DFT results

Calculations on LaSeCl (Pnma, orthorhombic) with r²SCAN and r²SCAN+rVV10 yield a highest polar longitudinal frequency of 261 cm-1.
Calculations on Ba2FeTaO6 (Fm-3m) with r²SCAN+U and HSE06 yield a highest polar longitudinal frequency of 685 cm-1.
Calculations on scheelite-type ErVO4 with r2SCAN yield a highest polar longitudinal frequency of 920 cm-1.
Calculations on RbCu2VS4 (Ama2, orthorhombic) with r2SCAN yield a highest polar longitudinal frequency of 496 cm-1.
Calculations on Ca2LaSbO6 (P21/c, monoclinic) with r2SCAN yield a highest polar longitudinal frequency of 702 cm-1.
Calculations on SrSnOTe (Pnma, orthorhombic) with r²SCAN and r²SCAN+rVV10 yield a highest polar longitudinal frequency of 568 cm-1.
Calculations on Zn2InTaN4 (Pmn21, orthorhombic) with r2SCAN yield a highest polar longitudinal frequency of 815 cm-1.
Calculations on NdCrS3 (Pnma, orthorhombic) with r²SCAN and PBEsol+U yield a highest polar longitudinal frequency of 380 cm-1.
With r2SCAN, we obtain for CuAlSeS (Cc) a highest polar longitudinal frequency of 473 cm-1.
Calculations on Ba3B2N4 (P212121) with r2SCAN yield a highest polar longitudinal frequency of 1749 cm-1.
Calculations on In7Te10 (R32, rhombohedral) with r²SCAN and r²SCAN+rVV10 yield a highest polar longitudinal frequency of 198 cm-1.
With r²SCAN and r²SCAN+rVV10, we obtain for Al(OH)2Br·2H2O (C2/c, monoclinic) a highest polar longitudinal frequency of 3756 cm-1.
With r2SCAN, we obtain for BiMg2RhO6 (R3) a highest polar longitudinal frequency of 583 cm-1.
Calculations on YFeF6 (Fm-3m) with r²SCAN+U and HSE06 (remark: has imaginary modes) yield a highest polar longitudinal frequency of 631 cm-1.
Calculations on HgIn2S4 thiospinel with r2SCAN yield a highest polar longitudinal frequency of 316 cm-1.
Calculations on MgFe2O5 (Cmcm, orthorhombic) with PBEsol+U yield a highest polar longitudinal frequency of 730 cm-1.